[r2SCAN-D4/SMD//B3LYP-D4] aqueous scission of the niobium–oxygen bond in NbO(OH)2-ONbO(OH)2 (a molecular model for Nb2O5) by HF in the presence of H3O⁺, 3 more waters included explicitly, 1 mol dm⁻³ etchant with its components already associated, metal first takes up the new ligand (remark: this method missed its lab check; the change with temperature is unreliable; the metal has fewer neighbors than in many solids, so may react far more easily than its film; the metal may hold too few waters; ωB97M-V's barriers on metals are below measured ones; forms with a further bridge, which can be much lower, were left out): log10 of the Eyring rate per bond in s⁻¹ (80 °C, 1 mol/L of preassociated etchant) = 8.5
[r2SCAN-D4/SMD//B3LYP-D4] the aqueous cleavage of the Si-Si bond of SiHF2-SiH3 (a cluster model of silicon) by water, 3 further explicit waters, in pure water, associative path (remark: this method missed its lab check; the change with temperature is unreliable): log10 of the Eyring rate per bond in s⁻¹ (80 °C, in pure water) = 0.7, log10 of the Eyring rate per bond in s⁻¹ (160 °C, in pure water) = 1.5